First-principles data

[r2SCAN on r2SCAN+rVV10 geometries] bare, unpassivated (100) TiN, surface Ti atom (bonded to 5 N, and to Br of the adsorbate; level with the adsorbate-free surface's top heavy atom) beside adsorbed atomic Br, adsorbed at an areal density of 0.86/nm²: Bader charge of Ti (ground state) = 1.90 e, Bader charge of Ti (with the core hole, counting its charge) = 1.52 e
[r2SCAN meta-GGA] NbSi2 (P6222), Ti migration by the interstitial mechanism: Bader charge of Ti (at the transition state) = 1.04 e, magnetic moment of Ti (at the transition state) = 0 μB, relaxation volume (at the transition state) = 20.5 Å³, shortest Ti-Si distance (at the transition state) = 2.33 Å, shortest Ti-Nb distance (at the transition state) = 2.50 Å
[r2SCAN on r2SCAN+rVV10 geometries] Si(100)-(2×1) with every dimer capped by one OH and one H, the OH groups aligned on one side of the row, Ti atom (in C4H12O4Ti; bonded to 4 O, and to O of the surface) of reacted Ti(OMe)4 (turned into C4H13O5Ti (with OH from the slab, on Si)), adsorbed at an areal density of 0.85/nm² (remark: the surface is metastable, as it has a lower form; other products may be lower; less sure, as electrons probably drifted into a level that the hole pulls down): Bader charge of Ti (with the core hole, counting its charge) = 2.00 e, adsorbate's gain of Bader electrons with the core hole (which overstates the charge transfer) = 0.59
[r2SCAN on r2SCAN+rVV10 geometries] clean C54 TiSi2(001) surface, surface Ti atom (bonded to 8 Si, and to N of the adsorbate; 0.1 Å below the adsorbate-free surface's top heavy atom) beside intact adsorbed NH, adsorbed at an areal density of 0.64/nm² (remark: the thin slab distorts; the surface is metastable, as it has a lower form): Bader charge of Ti (ground state) = 1.22 e, Bader charge of Ti (with the core hole, counting its charge) = 0.82 e